DFT results

rhombohedral perovskite BiAlO₃, neutral V_Al defect, under aluminum-rich conditions by r2SCAN+rVV10 => energy of formation 11.19 eV
zinc indium tin phosphide (ZnIn₂SnP₄) (#82), neutral V_Zn defect, under zinc-rich conditions by r2SCAN meta-GGA => energy of formation 3.47 eV
lithium manganese oxide (Li₅Mn₆O₁₂) (#1), neutral V_O defect, under oxygen-rich conditions by r2SCAN+U => energy of formation 2.92 eV
spinel Lu₂CdS₄, neutral V_S defect, under sulfur-rich conditions by r2SCAN+rVV10 => energy of formation 3.92 eV
yttrium magnesium nitride (Y₃Mg₃N) (#227), neutral V_N defect, under nitrogen-rich conditions by r2SCAN meta-GGA => energy of formation 3.24 eV
Ti2GaN (P63/mmc), neutral N vacancy, N-rich by r2SCAN meta-GGA => energy of formation 5.06 eV
MgFe2O(AsO4)2 (Pnma), neutral O vacancy, O-rich by r2SCAN+U => energy of formation 1.85 eV
intermetallic LaPt₂Al₃ (#12), neutral V_Al defect, under aluminum-rich conditions by r2SCAN meta-GGA => energy of formation 1.58 eV
Be1 Ge1 Te4 Tl2 (#121), neutral V_Ge defect, under germanium-rich conditions by r2SCAN+rVV10 => energy of formation 1.70 eV
Cd2Nb2O7 (Fd-3m), neutral O vacancy, O-rich by r2SCAN meta-GGA => energy of formation 3.99 eV
KHC5O4S2 (P21/c), neutral K vacancy, K-rich by r2SCAN meta-GGA => energy of formation 3.78 eV
aluminum vanadium oxide (AlV₃O₉) (#15), neutral Vac_V defect, under vanadium-rich conditions by r2SCAN+U => energy of formation 10.71 eV
intermetallic Hf₃Zn₄Ga₄ (#71), neutral V_Hf defect, under hafnium-rich conditions by r2SCAN meta-GGA => energy of formation 1.51 eV
SrCaRu2O6 (Pmc21), neutral O vacancy, O-rich by r2SCAN meta-GGA => energy of formation 3.71 eV
intermetallic MnFe₆Ga₆ (#71), neutral V_Fe defect, under iron-rich conditions by r2SCAN meta-GGA => energy of formation 1.77 eV
BaAg2MnV2O8 (P-3), neutral O vacancy, O-rich by r2SCAN+U => energy of formation 4.32 eV
strontium gallium nitride (SrGaN) (#129), neutral V_N defect, under nitrogen-rich conditions by r2SCAN meta-GGA => energy of formation 1.47 eV
magnesium manganese iridium boride (Mg₂MnIr₅B₂) (#127), neutral V_Mn defect, under manganese-rich conditions by r2SCAN meta-GGA => energy of formation 2.69 eV
titanium tin oxide (Ti₃Sn₂O₁₀) (#35), neutral V_O defect, under oxygen-rich conditions by r2SCAN meta-GGA => energy of formation 4.16 eV
Ti3GeO8 (Cmmm), neutral O vacancy, O-rich by r2SCAN meta-GGA => energy of formation 4.74 eV
ScInS3 (I41/amd), neutral In vacancy, In-rich by r2SCAN+rVV10 => energy of formation 4.28 eV
scandium nickel silicide (Sc₃Ni₄Si₄) (#71), neutral V_Ni defect, under nickel-rich conditions by r2SCAN meta-GGA => energy of formation 2.27 eV
Bi3 Li1 O9 Si2 (#14), neutral V_Si defect, under silicon-rich conditions by r2SCAN meta-GGA => energy of formation 10.04 eV
Fe7 Mn1 O32 P8 (#6), neutral V_Fe defect, under iron-rich conditions by r2SCAN+U => energy of formation 8.73 eV